Simulation summary

| crystal | symmetry | system | theory | remark | result |
|---|---|---|---|---|---|
| electron-induced breakup of a free CH₃CHF molecule into structurally rearranged CH₃CH⁺, a neutral fluorine atom and 2 outgoing electrons | - | parent molecule: 1-fluoroethyl radical | CCSD(T)//ωB97X-D3(BJ) | not checked against measurements | Eth (thermochemical, 0 K) 12.55 eV |
| bare Ru(0001) | - | reaction MoO2Cl* → MoO2* + Cl* (further dissociation; following MoO2Cl2 → MoO2Cl* + Cl*; the grafted Mo is bonded to three Ru of the surface), 1.01 nm² cell | r²SCAN+rVV10 | - | ΔE_ZPE of activation -0.01 eV; ZPE(final state) − ZPE(initial state) 0.00 eV |
| the reaction cyclo[CCCHCHCHCH]* + O* → cyclo[CCCCHCHCH]* + OH* on Ir(211) | - | - | rev-vdW-DF2 | the barrier may be too low, as DFT didn't follow the whole path | dTS(C-H), breaking bond 1.61 angstrom; dTS(H-O), forming bond 1.08 angstrom; modulus of the imaginary harmonic frequency of the transition structure on a rigid slab 344 cm-1; q_Bader(ads) at the TS -0.92 e; zero-point energy correction to the forward activation energy -0.13 eV |
| surface step NH₃* + I* → NH₂* + HI* on the Co/Si-terminated (100) face of CoSi | - | - | rev-vdW-DF2 | not checked against measurements | reaction energy with each species adsorbed separately 1.10 eV |
| TaN (tantalum nitride) | No. 187 | freestanding 1.17-nm-thick (112̄0)-oriented thin film, 8 atomic layers | PBEsol on rescaled r²SCAN geometries | functionals differ widely on its moments | maximum atomic magnetic moment 0.17 Bohr magnetons; lowest site magnetic moment (largest moment taken as positive) 0.00 Bohr magnetons; signed sum of atomic magnetic moments in the 16-atom cell 0.38 Bohr magnetons |
| AlH₃F on Al-terminated RuAl(100) | - | - | RPBE//rev-vdW-DF2 | the same calculation in rev-vdW-DF2 missed its lab check | formation energy (reference species: Al(s), HF(g), H₂(g)) -3.01 eV |
| interstitial Mg in a-SiN:H with 20 at.% H | - | charge 0, mean over cells | PBEsol on r²SCAN geometries | not checked against measurements; the glass is a bond-switching model; the guest binds to a flaw of the glass in some cells; a lower path may be missing | barrier for 10 Å migration out of its deepest site 2.76 eV |
| ZnInGaO₄ (indium gallium zinc oxide) | No. 160 | lanthanum-on-zinc substitution (La_Zn), ordered model, charge +1, no free-carrier scattering, 1e20 defects/cm³, averaged over directions | PBEsol (partly with r²SCAN force constants) + T-matrix and Boltzmann transport | the same calculation in r2SCAN missed its lab check on dopants that give free carriers; the real, disordered material conducts heat much less well | lattice thermal conductivity κL at 300 K in the mass-only approximation for defect scattering 20.1 W m⁻¹ K⁻¹ |
| the reaction MoH2Cp2(g) → Mo(s) + 5 C2H2(g) + H2(g) | - | - | rev-vdW-DF2 | this method missed its lab check, putting depositions too far uphill | ΔEel for the reaction 10.73 eV; ΔG at 200 °C with each gas at 1 bar 6.29 eV; ΔG at 300 °C with each gas at 1 bar 5.46 eV; ΔG at 400 °C with each gas at 1 bar 4.63 eV |
| Ni₂Si (dinickel silicide) | No. 62 | randomly distributed Ni vacancies, 6.2 per 100 lattice sites, or 9% of the Ni sites | DFT (PBEsol) | - | RMS atomic displacement from lattice sites 0.11 angstrom; largest principal strain against the perfect crystal at equal volume (in any cell, uncertain by up to 2 points) 0.6 % |
| gaseous HCOF | - | name: formyl fluoride | ωB97X-D3(BJ) | - | harmonic vibrational frequency of mode 1 of 6 (ascending order) 674 cm-1; harmonic vibrational frequency of mode 2 of 6 (ascending order) 1048 cm-1; harmonic vibrational frequency of mode 3 of 6 (ascending order) 1103 cm-1; harmonic vibrational frequency of mode 4 of 6 (ascending order) 1373 cm-1; harmonic vibrational frequency of mode 5 of 6 (ascending order) 1918 cm-1; harmonic vibrational frequency of mode 6 of 6 (ascending order) 3116 cm-1 |
| gas-phase reaction Bi(SMe)3 → Bi(SMe)2 + SMe | - | - | a collision-limit estimate on CCSD(T)//PBE0-D3(BJ) | not checked against measurements | upper bound on log10(k∞/s⁻¹) at 200 °C -4.5; upper bound on log10(k∞/s⁻¹) at 300 °C -0.4; upper bound on log10(k∞/s⁻¹) at 400 °C 2.5 |